Calculated properties

At the r2SCAN with spin-orbit coupling level, ScHf3N in P3m1 shows a mean spin splitting at the Fermi level in r2SCAN of 56 meV.

At the r2SCAN with spin-orbit coupling level, TlNb12As4Te12 in Cm shows a mean spin splitting at the Fermi level in r2SCAN of 5 meV.

According to r2SCAN with spin-orbit coupling, Ni2BiTe in P-6m2 has a mean spin splitting at the Fermi level in r2SCAN of 76 meV.

According to r2SCAN with spin-orbit coupling, Y2NiAu in Amm2 has a mean spin splitting at the Fermi level in r2SCAN of 118 meV.